Computed values

formula & symmetry & case & method & work function [eV] & observed \\
\hline
rocksalt BiY & - & (110)-oriented surface, 13.2 Å film & PBEsol & 3.88 & - \\
Ti2NbCN2 & Imm2 & (010) surface, 4.3 Å film & r2SCAN & 2.84 & - \\
face-centered cubic Co & - & (111)-oriented surface, 8.1 Å film & PBEsol & 5.09 & Co (fcc, Fm-3m): work function 5 eV \\
PRu$_2$Sb & Pmn2$_1$ & (100)-oriented surface, 9.4 Å film & PBEsol & 4.80 & - \\